Simulation summary

[PBE+D3(BJ)] HfZrSe4 (space group P2/m): bulk elastic modulus = 37 GPa
[DFT-LDA] Pb₂SSe (space group P4/mmm), neutral Pb vacancy (V_Pb) (next to 2 S and 4 Se), 32-site supercell: mean outward relaxation of the nearest neighbours around the defect = 0.021 Å, displacement d_max of the most displaced host atom = 0.109 Å
[DFT (PBEsol)] Sn₂GeN₄ (space group P2₁/m): G_VRH = 41.05 GPa, VRH Young's modulus = 111.9 GPa, highest phonon frequency at q = 0 for the cell used in the calculation = 833.9 cm⁻¹, enthalpy of mixing ΔH_mix from the P63/m end members Sn₃N₄ and Ge₃N₄ = 35.76 meV/atom, Voigt-Reuss-Hill Poisson ratio ν_VRH = 0.363, empirical-model Hv = 6.199 GPa
[DFT (PBEsol)] Fe2SeTe (space group P-6m2), (11-20) surface, 3.9 Å film: work function φ = 4.4 eV
[SevenNet-0+D3(BJ) (machine-learned potential)] HfSnS2Se2 (space group P2/m): G_VRH = 16.82 GPa, VRH Young's modulus = 43.31 GPa, Voigt-Reuss-Hill Poisson ratio ν_VRH = 0.287
[DFT (PBEsol)] (0001)-oriented CoIr₂ surface (space group P-3m1), 19.1 Å slab: density of electronic states g(E) within roughly 0.2 eV on either side of the Fermi level = 1.268 states/eV per atom, spin polarisation in the vicinity of the Fermi level = -13.11 %, highest spin moment of any atom = 1.504 μB
[DFT-LDA] (11-20)-oriented In₂CO surface (space group P-6m2), 5.8 Å slab: work function φ = 5.0 eV
[r2SCAN+SOC] ThPd (space group Pnma) (remark: doubtful: it includes the strain energy of another functional's geometry): formation energy per atom = -0.8 eV per atom
[DFT (PBEsol)] BaSrRu₂O₆ (space group Amm2), neutral interstitial O (Oᵢ), 30-site supercell: displacement d_max of the most displaced host atom = 0.749 Å
[MACE-MPA-0 (machine-learned potential)] Pd4Ni2Sn3 (space group Amm2): bulk elastic modulus = 134 GPa
[PET-OMat-S+D3(BJ) (machine-learned potential)] WSeS (space group P-6m2), P at the S position (P_S) (site 2 of 2), 1/12 substitution: substitution energy = 1.5 eV
[PBEsol+D3] InGa₂AlO₆ (space group R3), Mg at the Al position (Mg_Al), 1/4 substitution (remark: doubtful: it includes the strain energy of another functional's geometry): substitution energy = 3.0 eV